Computed values

| formula | symmetry | case | functional | remark | result |
|---|---|---|---|---|---|
| P4S3Se2 | C2/c | - | r²SCAN+rVV10 | doubtful | extinction coefficient at 589 nm 0.819 |
| Br2Cl4Cs2S | I4/mmm | - | PBEsol | - | hole mass (harmonic mean over directions) 2.066 m_e; shear modulus (Hill average) 6.71 GPa; Young's modulus (Hill average) 16.93 GPa; elastic constant C11 23.04 GPa; elastic constant C12 5.91 GPa |
| UPt4B | P6/mmm | - | rMS-RPBEl | doubtful: the cells may be in different spin or electronic states, so their differences needn't come from the stated change | density of states within about 0.4 eV of the Fermi level 1.126 states/eV per atom; spin polarisation near the Fermi level 70.34 %; largest spin moment on one atom 2.150 μB |
| BiSc4Se3 | P2/c | - | r2SCAN | - | formation energy -1.55 eV/atom |
| Co2RuTa | I4/mmm | -0.8% (001) biaxial strain | PBEsol | - | volume 12.5 Å³/atom |
| PdW4 | Fmmm | - | MACE-MPA-0 (machine-learned potential) | - | volume 15.7 Å³/atom |
| HgSeTeZn | Pmm2 | - | LDA | - | bulk modulus 56 GPa |
| Ru6Rh6CuNi3 | Fmm2 | - | r2SCAN | - | density of states within about 0.4 eV of the Fermi level 1.271 states/eV per atom |
| Zr3Ta5N6 | C2/m | - | PET-OMat-S (machine-learned potential) | - | shear modulus (Hill average) 113.1 GPa; Young's modulus (Hill average) 294.3 GPa; Poisson's ratio (Hill average) 0.301; longitudinal speed of sound in a polycrystal 5.799 km/s; transverse speed of sound in a polycrystal 3.095 km/s; elastic Debye temperature 441.4 K |
| La4ZnCd2HgSi4 | C2 | at 3 GPa | PBEsol | - | density of states within about 0.4 eV of the Fermi level 0.622 states/eV per atom |
| IrSe4Sn | P2/m | - | rVV10 | without LO-TO splitting | highest zone-center phonon 203 cm-1 |
| Mg2Se2TeZn | I-4m2 | +2.25% [100]/[001] shear strain | RS-DDH | doubtful: differences from other cells or methods may come from unequal k-meshes, smearings or other settings | calculated band gap 2.74 eV |